Simulation summary

crystal; symmetry; system; theory; result
W4Mn3Cr5Ge2Si2; Fmm2, #42; -; GGA-PBEsol; net spin moment 0.15 μB/atom
In4GaTe3Se2; R3m; (010) surface, 8.4 Å film; GGA-PBEsol; surface energy 0.30 J m-2
CdAt2; P-3m1, #164; freestanding sheet, 3 layers; r²SCAN+D3(BJ); E_vac − E_VBM 5.99 eV
ordered Si0.5Ge0.1Sn0.4; C2, #5; Pb replacing Si (Pb_Si) (site 5 of 5), 1 in 15; r²SCAN; calculated energy of the lowest unoccupied state relative to the highest occupied state 0.170 eV
(100) Au3Sn4 surface; C2/m, #12; 11.3 Å film; r²SCAN; surface energy 0.70 J m-2
FrRbO4; C2/m; -; r²SCAN; minimum atomic pair distance r_min 1.331 Å
monoclinic digallium trisulfide; Cc, #9; Re replacing Ga (Re_Ga) (site 2 of 2), 1 in 12; vdW-DF3-opt2; energy of substitution 3.26 eV
Y8Sb3PTe4; R-3m, #166; Bi replacing Sb (Bi_Sb), 1 in 6; GGA-PBEsol; D(E) averaged from about 0.4 eV below to about 0.4 eV above EF 0.391 states/eV per atom